Simulation summary

r2SCAN meta-GGA predicts that the (001) surface of W2AlB2 [Pmmn] has a surface energy of 1.99 J/m^2.

r2SCAN meta-GGA predicts that the (105) surface of Cr2Al [I4/mmm] has a surface energy of 2.28 J/m^2.

r2SCAN meta-GGA predicts that the (01-15) surface of Zr3WRe5 [R-3] has a surface energy of 3.08 J/m^2.

r2SCAN meta-GGA gives the (20-21) surface of TiWN2 [P-6m2] a surface energy of 2.77 J/m^2.

r2SCAN meta-GGA predicts that the (010) surface of ZrGe7O16 [Immm] has a surface energy of 0.95 J/m^2.

r2SCAN meta-GGA gives the (001) surface of YB3O6 [C2/c] a surface energy of 0.39 J/m^2.

r2SCAN meta-GGA gives the (10-11) surface of AlTi6O3 [P63/mmc] a surface energy of 2.10 J/m^2.

r2SCAN meta-GGA predicts that the (001) surface of BaZn(CN2)2 [I-42d] has a surface energy of 0.75 J/m^2.

r2SCAN meta-GGA gives the (041) surface of Rb2SiO3 [Cmce] a surface energy of 0.26 J/m^2.

r2SCAN meta-GGA gives the (110) surface of CuMnS2 [C2/m] a surface energy of 0.39 J/m^2.

r2SCAN+rVV10 gives the (110) surface of ZnIn16Al14SiP32 [P1] a surface energy of 1.00 J/m^2.

r2SCAN meta-GGA predicts that the (10-13) surface of ScMg2 [P-3m1] has a surface energy of 0.89 J/m^2.

r2SCAN meta-GGA gives the (001) surface of CsCa3Ge4 [Pmmn] a surface energy of 0.05 J/m^2.

r2SCAN+rVV10 gives the (10-17) surface of Sn2PBr [R-3m] (remark: perhaps lowered by a distortion) a surface energy of 0.29 J/m^2.

r2SCAN+rVV10 gives the (100) surface of ZrTiTe4 [P2/m] a surface energy of 0.18 J/m^2.

r2SCAN meta-GGA predicts that the (100) surface of KTlTa2Te2O12 [Imm2] has a surface energy of 1.06 J/m^2.